We ran HSE on the (001) surface of MgZrSb (P4/nmm) (14.7 Å film) and found that its near-Fermi-level density of states (DOS, window half-width ≈ 0.2 eV) is 0.262 states/eV per atom.

We ran r²SCAN on the (001) surface plane of orthorhombic Hf2ZrCN2 (Immm) (thickness t = 9.7 Å) and found that its near-Fermi-level density of states (DOS, window half-width ≈ 0.2 eV) is 0.446 states/eV per atom.

When the (10-10) surface plane of hexagonal Pt2Pd7 (P-62m) (thickness t = 13.1 Å) is calculated with vdW-DF-cx, the near-Fermi-level density of states (DOS, window half-width ≈ 0.2 eV) is 2.097 states/eV per atom.

We ran GGA-PBEsol on Ni2In2Bi (P3m1) and found that its near-Fermi-level density of states (DOS, window half-width ≈ 0.2 eV) is 0.495 states/eV per atom.

When a 2D sheet of monoclinic V2Sn2S5Se3 (Cm) (N = 2 layers) is calculated with r2SCAN+D3(BJ), the near-Fermi-level density of states (DOS, window half-width ≈ 0.2 eV) is 0.306 states/eV per atom, the spin polarisation of the electronic states near the Fermi level is 70.22 % and the maximum local spin moment is 1.266 μB.

When the (100) surface plane of tetragonal Ag2Al (P4/nmm) (thickness t = 4.3 Å) is calculated with r2SCAN+SOC (remark: doubtful), the near-Fermi-level density of states (DOS, window half-width ≈ 0.2 eV) is 0.332 states/eV per atom.

We ran r²SCAN on a film, in (100) orientation, of Pd2Au2Bi (roughly 14 angstroms thick, using the ordered phase's crystallographic axes, outermost gold atoms replaced by silver) and found that its near-Fermi-level density of states (DOS, window half-width ≈ 0.2 eV) is 0.398 states/eV per atom.

We ran GGA-PBEsol on the (100) surface of Pd2Au8Al (C2/m) (20.7 Å film) and found that its near-Fermi-level density of states (DOS, window half-width ≈ 0.2 eV) is 0.381 states/eV per atom.

We ran r²SCAN on the (100) surface plane of orthorhombic SrFe2NAs (Cmcm) (thickness t = 3.9 Å) and found that its near-Fermi-level density of states (DOS, window half-width ≈ 0.2 eV) is 0.796 states/eV per atom.

We ran LDA on hexagonal Hf4BiAsP2 (P-6m2) and found that its near-Fermi-level density of states (DOS, window half-width ≈ 0.2 eV) is 0.225 states/eV per atom.

When the (110) surface plane of cubic Ir2Si (Fm-3m) (thickness t = 11.9 Å) is calculated with GGA-PBEsol (remark: doubtful), the near-Fermi-level density of states (DOS, window half-width ≈ 0.2 eV) is 0.813 states/eV per atom.

When Fe3Pd5 (P4/mmm) is calculated with GGA-PBEsol, the near-Fermi-level density of states (DOS, window half-width ≈ 0.2 eV) is 0.685 states/eV per atom, the spin polarisation of the electronic states near the Fermi level is -53.54 %, the G_VRH is 82.32 GPa, the polycrystalline Young's modulus (Hill) is 216.6 GPa, the c11 is 335.5 GPa and the c12 is 89.96 GPa.

We ran HISS on tetragonal CaY2Zn2 (P4/mbm) and found that its near-Fermi-level density of states (DOS, window half-width ≈ 0.2 eV) is 0.752 states/eV per atom.

When Y4InSnC2 (P-6m2) is calculated with GGA-PBEsol, the near-Fermi-level density of states (DOS, window half-width ≈ 0.2 eV) is 0.624 states/eV per atom, the G_VRH is 42.53 GPa, the polycrystalline Young's modulus (Hill) is 107.8 GPa, the c11 is 139.4 GPa, the c12 is 52.99 GPa and the c13 is 40.74 GPa.

When the (11-20) surface plane of hexagonal TaW2MoP4 (P-6m2) (thickness t = 6.5 Å) is calculated with HSE, the near-Fermi-level density of states (DOS, window half-width ≈ 0.2 eV) is 0.538 states/eV per atom.

We ran HSE12s on the (110) surface plane of tetragonal TiNi4Al5 (P4/mmm) (thickness t = 6.0 Å) and found that its near-Fermi-level density of states (DOS, window half-width ≈ 0.2 eV) is 0.434 states/eV per atom.

We ran r2SCAN+SOC on Mg3La3Au2In (P-62m) and found that its near-Fermi-level density of states (DOS, window half-width ≈ 0.2 eV) is 0.708 states/eV per atom.

When the (11-20) surface of Ti3WRu4 (R-3m) (10.8 Å film) is calculated with HSE, the near-Fermi-level density of states (DOS, window half-width ≈ 0.2 eV) is 0.389 states/eV per atom.

We ran r2SCAN+SOC on SrIr2As2 (I4/mmm) and found that its near-Fermi-level density of states (DOS, window half-width ≈ 0.2 eV) is 0.416 states/eV per atom.

We ran r²SCAN on the (100) surface plane of tetragonal GdPt2Si2 (P4/nmm) (thickness t = 6.3 Å) and found that its near-Fermi-level density of states (DOS, window half-width ≈ 0.2 eV) is 0.603 states/eV per atom, its spin polarisation of the electronic states near the Fermi level is -1.82 % and its maximum local spin moment is 6.869 μB.

When the (101) surface plane of tetragonal Fe5AlSi4 (P4/mmm) (thickness t = 10.8 Å) is calculated with r²SCAN, the near-Fermi-level density of states (DOS, window half-width ≈ 0.2 eV) is 0.366 states/eV per atom, the spin polarisation of the electronic states near the Fermi level is -0.29 % and the maximum local spin moment is 2.652 μB.

We ran HSE on a film, in (110) orientation, of Y8RuCu2 (with a thickness of about 10 Å, orientation given in the ordered crystal's own axes) and found that its near-Fermi-level density of states (DOS, window half-width ≈ 0.2 eV) is 0.855 states/eV per atom.

When hexagonal Zr3Ti3Ge2Si (P-62m) is calculated with HSE, the near-Fermi-level density of states (DOS, window half-width ≈ 0.2 eV) is 0.427 states/eV per atom.

We ran LDA on the (010) surface plane of monoclinic Ta2Co3Cu3 (Cm) (thickness t = 3.6 Å) and found that its near-Fermi-level density of states (DOS, window half-width ≈ 0.2 eV) is 0.911 states/eV per atom, its spin polarisation of the electronic states near the Fermi level is -36.56 % and its maximum local spin moment is 1.102 μB.

We ran r2SCAN+SOC on the (110) surface plane of cubic VWMoRu (F-43m) (thickness t = 6.5 Å) and found that its near-Fermi-level density of states (DOS, window half-width ≈ 0.2 eV) is 0.965 states/eV per atom.

When the (10-10) surface plane of hexagonal Hf6AgSb2 (P-62m) (thickness t = 13.3 Å) is calculated with HSE, the near-Fermi-level density of states (DOS, window half-width ≈ 0.2 eV) is 0.617 states/eV per atom.

We ran LDA on the (110) surface plane of orthorhombic Sc3GaO (Cmcm) (thickness t = 12.7 Å) and found that its near-Fermi-level density of states (DOS, window half-width ≈ 0.2 eV) is 0.887 states/eV per atom.

We ran GGA-PBEsol on monoclinic Sr2Ni2As2N (C2/m) and found that its near-Fermi-level density of states (DOS, window half-width ≈ 0.2 eV) is 0.594 states/eV per atom, its G_VRH is 34.46 GPa, its polycrystalline Young's modulus (Hill) is 88.48 GPa, its ν_VRH is 0.284, its polycrystalline longitudinal sound velocity is 4.387 km/s and its polycrystalline shear wave velocity is 2.409 km/s.

We ran r²SCAN on the (11-20) surface of MoRu4Co (P-6m2) (5.4 Å film) and found that its near-Fermi-level density of states (DOS, window half-width ≈ 0.2 eV) is 1.123 states/eV per atom, its spin polarisation of the electronic states near the Fermi level is 5.23 % and its maximum local spin moment is 2.163 μB.

We ran r2SCAN+SOC on tetragonal Ir2AuZn3 (P4/mmm) and found that its near-Fermi-level density of states (DOS, window half-width ≈ 0.2 eV) is 0.289 states/eV per atom.

When the (100) surface plane of tetragonal YRhAu2 (I-4m2) (thickness t = 6.2 Å) is calculated with GGA-PBEsol, the near-Fermi-level density of states (DOS, window half-width ≈ 0.2 eV) is 0.606 states/eV per atom.

We ran optB88-vdW on a (110) film of La2AgCu (about 8 Å thick, with Li for the outermost Ag) and found that its near-Fermi-level density of states (DOS, window half-width ≈ 0.2 eV) is 1.169 states/eV per atom.